{"compound": "the reaction Mo(CO)2* → Mo(CO)* + CO* on Mo(321) precovered with 10.8 N per nm²", "system": "1.11 nm² cell", "method": "harmonic transition-state theory on rev-vdW-DF2", "remark": "this method missed its lab check on clean surfaces' barriers; the surface itself rearranges; the layer rearranges into a higher form than its reference, and a lower one may exist; the layer has a lower arrangement that the search missed; the search may have missed a lower arrangement of the layer; only an estimate, as no saddle converged", "log10 of the forward rate coefficient in s⁻¹ at 200 °C": 5.3, "log10 of the forward rate coefficient in s⁻¹ at 300 °C": 6.6, "log10 of the forward rate coefficient in s⁻¹ at 400 °C": 7.4}
{"compound": "missing oxygen atom in amorphous In-Ga-Zn oxide with In, Ga and Zn in the atomic ratio 2:1:3", "system": "structure 1, 162 atoms per cell, EF = EC, μ = ½E(O₂)", "method": "HISS", "remark": "a learned potential made the glass; not checked against measurements; corrected for the glass's own relaxation", "formation energy of the most stable site plus percolation barrier for migration, charge +2 [eV]": 3.59}
{"compound": "InGaZnO₄ (amorphous)", "system": "In atom (with a share of the trapped electrons; neighbours O at 2.06, 2.10, 2.20 and 2.35 Å; nearest metal Ga at 2.63 Å; 2.16 Å from the defect) at an O vacancy (charge 0; the missing O was bonded to 1 In and 2 Ga; nearest metals Ga at 1.9 Å, In at 2.2 Å, Ga at 3.0 Å, In at 3.0 Å and Zn at 3.5 Å)", "method": "LAK on r²SCAN geometries", "remark": "such values missed their lab check, which had only other elements; a learned potential made the glass; includes a lasting rearrangement of the glass", "indium-115 quadrupolar coupling C_Q [MHz]": 324, "electric-field-gradient (EFG) asymmetry η": 0.36}
{"compound": "HCl adsorbed on NH₂/NH₃-terminated GaN(0001), 3 NH₂ and 1 NH₃ per 4 top Ga atoms", "system": "coverage 0.95 per nm², reacted: split into Cl (unbound) and H (on N), 1 Cl-H bond opened", "method": "rev-vdW-DF2//r²SCAN+rVV10", "remark": "not checked against measurements; the slab has an unscreened polarization field; other products may be lower", "energy change on reactive adsorption of the gas-phase molecule (negative if exothermic) [eV]": -1.07}